Calculated properties

When a neutral B interstitial in Y8Ru (P-62m) (27-atom cell) is calculated with r2SCAN, the near-Fermi-level density of states (DOS, window half-width ≈ 0.4 eV) is 1.152 states/eV per atom.
We ran r²SCAN+SOC on a neutral Mo-on-Nb antisite in NbMo4Pt2Cu (P-4m2) (32-atom cell) and found that its near-Fermi-level density of states (DOS, window half-width ≈ 0.4 eV) is 0.708 states/eV per atom.
When Cu on the Pd site (site 1 of 4) in triclinic Nb1 Pd8 Ti2 (P-1, #2) (1 of 24 replaced) is calculated with BEEF-vdW, the near-Fermi-level density of states (DOS, window half-width ≈ 0.4 eV) is 0.630 states/eV per atom.
When hexagonal P4 Rh6 Sc1 (P-6, #174) is calculated with LDA, the near-Fermi-level density of states (DOS, window half-width ≈ 0.4 eV) is 0.477 states/eV per atom.